Computed values

Compound & Space group & System & Theory & Remark & Result \\
\hline
Ca4 Mg1 N6 Si2 & Fddd & vanadium-on-Mg substitution, optimal growth conditions for forming the defect & r2SCAN with HSE06 band edges & - & formation energy with Fermi level in mid gap 1.37 eV \\
C12H10Eu2O16 & P-1 & (010) surface, ending in O over O and EuH, from the bulk band edges & HSE06 & - & ionization energy 7.86 eV \\
double perovskite Ba$_{2}$YSbO$_{6}$ & - & - & r2SCAN & - & energy above hull 0.0 meV/atom; cohesive energy 5.73 eV/atom; density 6.44 g/cm³; formation energy with spin-orbit coupling -2.949 eV/atom \\
CaPdIn2 & Cmcm & dilute Se solute & r2SCAN & it replaces In & heat of solution at saturation 2.56 eV; change of volume 1.6 Å³ per solute atom \\
Cu2 O1 & Pn-3m & $\mathrm{H_{i}}$–$\mathrm{V_{O}}$ center & r2SCAN & - & metastable transition level above valence band (0/-1) 0.71 eV \\
Ge1 N4 Si1 Zn2 & P2$_{1}$ & $\mathrm{Al_{Zn}}$, on the 2a site, fractional coordinates 0.41, 0.5, 0.88 & HSE06 & - & transition level above valence band (+1/0) 4.12 eV; transition level below conduction band (+1/0) 0.04 eV \\
Au1 Eu1 In4 & Cmcm & (001) slab, terminated by a half-occupied layer of EuAuIn, with In beneath & r2SCAN & - & outer atoms move out from slab middle (Eu) -0.51 Å; outer atoms move out from slab middle (Au) -0.61 Å; outer atoms move out from slab middle (In) -0.12 Å \\
rhombohedral Au$_{3}$K$_{3}$Sb$_{2}$ & R$\bar{3}$m & Tb-for-Au substitution & r2SCAN+rVV10 with HSE06 band edges & - & unpaired electrons outside 4f shells (charge +2) 0.00; unpaired electrons outside 4f shells (charge +1) 1 \\
PbFCl-type BaClF & - & (001) slab, Cl-terminated, with Ba beneath, from the bulk band edges & HSE06 & - & electron affinity 1.52 eV \\
Br1 Cl3 Mg2 & R-3m & $\mathrm{V_{Cl}}$, optimal growth conditions for forming the defect & r2SCAN+rVV10 with HSE06 band edges & further charges may be stable & formation energy with Fermi level in mid gap 0.38 eV \\
VSiTe3 & P-1 & - & r2SCAN+rVV10 & - & layer electron affinity 5.20 eV; layer net moment 2 μB per formula unit; layer thickness between outermost nuclei 3.58 Å; layer spacing in the crystal 6.76 Å; shortest contact between layers 3.94 Å \\
ordered ferroelectric HfZrO$_{4}$ & - & $\mathrm{Ge_{i}}$ migration, q=+4 & HSE06 & - & migration barrier (along [1 0 0]) 2.40 eV \\